triclinic AgAu3Hg4S4 (P-1) by MACE-MPA-0 (machine-learned potential) (remark: doubtful: the cell and its end members may not have kept one structure) -> ΔE_mix vs. C2/m AuHgS and C2/m AgHgS -2.363 meV/atom
triclinic AgAuHg2S2 (P-1) by HSE06 hybrid DFT (remark: doubtful: it includes the strain energy of another functional's geometry) -> ΔE_mix vs. C2/m AuHgS and C2/m AgHgS -4.995 meV/atom